First-principles data

SrNi2Ge2 [I4/mmm, tetragonal] by HSE06 => average DOS within approximately ±0.2 eV of the Fermi level 0.429 states/eV per atom
ordered ScSb0.5P0.5 [P63/mmc, hexagonal] by HSE06 => average DOS within approximately ±0.2 eV of the Fermi level 0.171 states/eV per atom, Voigt–Reuss–Hill shear modulus 52.89 GPa, modulus of elasticity (Hill average) 131.6 GPa, C11 135.4 GPa, C12 48.36 GPa, C13 64.13 GPa
MnFe [P-6m2, hexagonal] by LAK => average DOS within approximately ±0.2 eV of the Fermi level 1.154 states/eV per atom, average Fermi velocity 3.377 10⁵ m/s
YCu3P [I4mm, tetragonal], in the YRh3P lattice by mBEEF => average DOS within approximately ±0.2 eV of the Fermi level 0.341 states/eV per atom
In6Al2O [Fm-3m, cubic], in the Sc6Al2O lattice by TM (remark: doubtful) => average DOS within approximately ±0.2 eV of the Fermi level 0.411 states/eV per atom
LaCuSi2 [R-3m, rhombohedral] by r²SCAN+rVV10 => average DOS within approximately ±0.2 eV of the Fermi level 0.285 states/eV per atom, average Fermi velocity 5.283 10⁵ m/s
MoCu2Ni [P4/mmm, tetragonal] by WC => average DOS within approximately ±0.2 eV of the Fermi level 1.497 states/eV per atom, average Fermi velocity 2.448 10⁵ m/s
Cu2Ga3 [P-3m1], +2.25% uniaxial strain along [0001] by HSE06 => average DOS within approximately ±0.2 eV of the Fermi level 0.320 states/eV per atom, energy difference ΔE with respect to the unstrained lattice 2.974 meV/atom, longitudinal stress in uniaxial tension (+) or compression (−) 2.994 GPa
W2RuCu [Cmmm, orthorhombic], in the W2RuPt lattice by HISS => average DOS within approximately ±0.2 eV of the Fermi level 0.381 states/eV per atom
TaPd [P4/nmm, tetragonal], -0.8% uniaxial strain parallel to [100] by MS-B86bl => average DOS within approximately ±0.2 eV of the Fermi level 0.508 states/eV per atom, average Fermi velocity 4.744 10⁵ m/s, energy difference ΔE with respect to the unstrained lattice 0.415 meV/atom, longitudinal stress in uniaxial tension (+) or compression (−) -0.899 GPa
Sr2Ag2SiGe [P4mm, tetragonal] by r2SCAN => average DOS within approximately ±0.2 eV of the Fermi level 0.543 states/eV per atom, bare c-axis plasma frequency ωp,c 1.678 eV
HfZr4Ga [P4/mmm, tetragonal] by HISS+SOC => average DOS within approximately ±0.2 eV of the Fermi level 0.834 states/eV per atom
V3Ge [P4/mmm, tetragonal] by optPBE-vdW => average DOS within approximately ±0.2 eV of the Fermi level 1.036 states/eV per atom, average Fermi velocity 2.153 10⁵ m/s
V6Mo [R-3, rhombohedral], +3% (0001) biaxial strain, out-of-plane dimension fixed by r2SCAN => average DOS within approximately ±0.2 eV of the Fermi level 1.498 states/eV per atom, energy difference ΔE with respect to the unstrained lattice 31.08 meV/atom, half-trace of the in-plane stress tensor (compression negative) 11.34 GPa
alpha-Sn [Fd-3m, cubic] by TASK => average DOS within approximately ±0.2 eV of the Fermi level 0.012 states/eV per atom
WRu2Ni [P4/mmm, tetragonal], -1% uniaxial strain parallel to [001] by r2SCAN => average DOS within approximately ±0.2 eV of the Fermi level 0.516 states/eV per atom, average Fermi velocity 5.067 10⁵ m/s, energy difference ΔE with respect to the unstrained lattice 0.925 meV/atom, longitudinal stress in uniaxial tension (+) or compression (−) -2.359 GPa